Simulation summary

[r2SCAN+rVV10] Ir2S2BrCl [Pmm2]: mh* (DOS) = 0.44 m_e, 300 K effective density of valence-band states NV = 7.4e+18 per cm³, energy spacing of the two uppermost valence bands = 0.78 eV
[r2SCAN+rVV10] barićite (Mg3(PO4)2·8H2O): mh* (DOS) = 12 m_e, 300 K effective density of valence-band states NV = 9.9e+20 per cm³, energy spacing of the two uppermost valence bands = 0.00 eV